Crystal	Symmetry	System	Theory	Density of states within about 0.2 eV of the Fermi level [states/eV per atom]	Mean Fermi velocity [10⁵ m/s]
orthorhombic NbLiSO	Pmm2, #25	uniaxial strain ∥ [100]: -2.4%, transverse dimensions constant	DFT (r2SCAN)	0.275	2.913